First-principles data

| Formula | Symmetry | Method | Volume [Å³/atom] |
|---|---|---|---|
| cubic MnN (manganese mononitride) | F-43m | r2SCAN | 11.0 |
| monoclinic Al2VO5 | C2/c | r²SCANh | 9.1 |
| triclinic AgCrO4 | P-1 | r²SCANh | 14.1 |
| orthorhombic Y3HgTe2 | Immm | r²SCAN+rVV10 | 28.6 |
| monoclinic Sc3AsTe2 | C2/m | r²SCAN+rVV10 | 23.6 |
| tetragonal Mg2SnSiN4 | I-42m | r²SCAN+rVV10 | 12.0 |
| orthorhombic As2S5 (diarsenic pentasulfide) | Fdd2 | HSE06 | 32.7 |
| cubic La3HgO | Pm-3m | r²SCAN+rVV10 | 25.5 |